Calculated properties

F⁻-mediated splitting of Si(NH2)3-NHCH3 (SiCN model cluster) at its Si–N bond under aqueous conditions, microsolvated by 3 extra waters, 1 mol/L etchant, associative route by ωB97M-V/SMD//B3LYP-D4 (remark: this method missed its lab check) → electronic energy of the reactant complex relative to the separated reactants -40.8 kJ/mol, electronic energy of the first transition state relative to the separated reactants (Si-F forms) -5.0 kJ/mol, electronic energy of the first intermediate relative to the separated reactants (adduct) -28.6 kJ/mol, electronic energy of the second transition state relative to the separated reactants (H transfer) -21.9 kJ/mol, electronic energy of the second intermediate relative to the separated reactants (adduct) -44.4 kJ/mol, electronic energy of the third transition state relative to the separated reactants (Si-N breaks) -6.8 kJ/mol
aqueous cleavage of the Ga-O bond of Ga(OH)2(H2O)-OSi(OH)3 (a cluster model of a silicate of Ga) by acid hydrolysis with H3O⁺, extra explicit H2O: 3, etchant: 1 mol/L, reaction type: hydrolysis by ωB97M-V/SMD//B3LYP-D4 (remark: this method missed its lab check; includes the metal's uptake of water; the metal may hold too few waters; forms with a further bridge, which can be much lower, were left out) → electronic energy of the reactant complex relative to the separated reactants -89.4 kJ/mol, electronic energy of the transition state relative to the separated reactants (Ga-O breaks) -58.8 kJ/mol, electronic energy of the product complex relative to the separated reactants -69.1 kJ/mol